When hafnium zirconium tin oxide (Hf2ZrSnO8) (Pm) is calculated with PBEsol (remark: doubtful: the cell and its end members may not have kept one structure), the mixing enthalpy with respect to P21/m HfZrO4 and P21/m HfSnO4 is 5.392 meV per atom.